Simulation summary

Within PBE, TiNiAl2 (space group #139) is found to have a density of electronic states g(E) within roughly 0.2 eV on either side of the Fermi level of 1.039 states/eV per atom, an average electron speed at the Fermi level of 2.260 10⁵ m/s, a DOS spin polarization near E_F of 13.40 % and a max. atomic spin moment m_s of 0.655 μB.
Ag2CuSn (space group #31) ((001)-plane biaxial strain: -1.5%, cell clamped out of plane) was studied in r2SCAN, where its density of electronic states g(E) within roughly 0.2 eV on either side of the Fermi level equals 0.251 states/eV per atom, its energy relative to the unstrained structure equals 5.631 meV/atom and its mean in-plane stress σ_∥ (positive = tensile) equals -3.619 GPa.
hcp Ag was studied in rSCAN, where its density of electronic states g(E) within roughly 0.2 eV on either side of the Fermi level equals 0.266 states/eV per atom and its average electron speed at the Fermi level equals 14.19 10⁵ m/s.
In2AgZn (space group Fm-3m) was studied in PBE, where its density of electronic states g(E) within roughly 0.2 eV on either side of the Fermi level equals 0.403 states/eV per atom, its average electron speed at the Fermi level equals 13.88 10⁵ m/s, its elastic stiffness c11 equals 41.48 GPa, its elastic stiffness c12 equals 48.48 GPa and its elastic stiffness c44 equals 4.30 GPa.
B1 CdTe was studied in r2SCAN+rVV10, where its density of electronic states g(E) within roughly 0.2 eV on either side of the Fermi level equals 0.331 states/eV per atom and its average electron speed at the Fermi level equals 5.495 10⁵ m/s.
Within PBEsol, Mn2OSe (space group R-3m) (at 10 GPa) is found to have a density of electronic states g(E) within roughly 0.2 eV on either side of the Fermi level of 0.497 states/eV per atom, an average electron speed at the Fermi level of 3.309 10⁵ m/s, a DOS spin polarization near E_F of -27.70 % and a max. atomic spin moment m_s of 3.278 μB.
B4N3As (space group Imm2) (on the lattice of B4N3P) was studied in LDA, where its density of electronic states g(E) within roughly 0.2 eV on either side of the Fermi level equals 0.048 states/eV per atom.
Within AM05, In2AlN2Sb (space group #44) is found to have a density of electronic states g(E) within roughly 0.2 eV on either side of the Fermi level of 0.211 states/eV per atom.
rock-salt TiN (space group Fm-3m) (+3% biaxial strain in the (110) plane) was studied in r2SCAN, where its density of electronic states g(E) within roughly 0.2 eV on either side of the Fermi level equals 0.435 states/eV per atom, its average electron speed at the Fermi level equals 6.846 10⁵ m/s, its energy relative to the unstrained structure equals 30.29 meV/atom and its mean in-plane stress σ_∥ (positive = tensile) equals 16.48 GPa.
Within RPBE, B2 LaHg is found to have a density of electronic states g(E) within roughly 0.2 eV on either side of the Fermi level of 1.512 states/eV per atom and an average electron speed at the Fermi level of 2.874 10⁵ m/s.
β′-TaRu (input structure: Cmmm, No. 65) was studied in PBEsol, where its density of electronic states g(E) within roughly 0.2 eV on either side of the Fermi level equals 0.982 states/eV per atom, its average electron speed at the Fermi level equals 5.038 10⁵ m/s and its E − E(P4/mmm) equals 0.85 meV/atom.
hcp Zr was studied in optB88-vdW, where its density of electronic states g(E) within roughly 0.2 eV on either side of the Fermi level equals 1.068 states/eV per atom and its average electron speed at the Fermi level equals 3.316 10⁵ m/s.